Computed values

one-shot HSE06 on r2SCAN+rVV10 orbitals and geometries gives a free-standing (111) slab of polar orthorhombic (Pca21) Hf0.5Zr0.5O2 with 5 cation layers (polarized along c, alternating planes of hafnium and zirconium, ion pairs added at 1 per 45 Å², Cl⁻ on the positive face and H⁺ on the negative face) (remark: not checked against measurements; sensitive to the arrangement of H; the k-mesh can miss a band edge) an ionization energy I at the face with positive polarization charge of 8.01 eV, an ionisation energy at the polarisation's negative face of 6.58 eV, a χ (P⁺ surface) of 2.85 eV, an electron affinity χ of the negatively poled surface of 1.41 eV and a theoretical VBM–CBM gap (counting any surface states) of 5.16 eV.
HSE06 on r2SCAN+rVV10 geometries predicts that a free-standing (111) slab of polar orthorhombic (Pca21) HfO2 with 3 cation layers (polar axis along c, clean surfaces) (remark: this method missed its lab check; the k-mesh can miss a band edge) has an ionisation energy I from bulk E_v at the surface with positive bound charge of 7.50 eV and an ionisation potential from the bulk valence band maximum at the negatively polarised face of 8.77 eV.
one-shot HSE06 on r2SCAN+rVV10 orbitals and geometries gives a free-standing ZrO2 slab (parent phase: monoclinic P21/c, orientation: (-111), cation layers: 6) (bare surfaces) (remark: not checked against measurements; the k-mesh can miss a band edge) a mean IE of the two faces of 7.59 eV, an electron affinity E_vac − E_C (avg. of both sides) of 2.52 eV and a theoretical VBM–CBM gap (counting any surface states) of 5.08 eV.
r2SCAN+rVV10 predicts that a self-standing TiO2(100) film of 6 cationic layers derived from the bulk brookite structure (orientation given for a 9.2 × 5.4 × 5.1 Å bulk cell, top and bottom each with 1 × (O exchanged for 2 Cl) per 28 Å²) (remark: the same calculation in HSE06 missed its lab check; the k-mesh can miss a band edge) has an IP (bulk VBM, average of both sides) of 8.59 eV.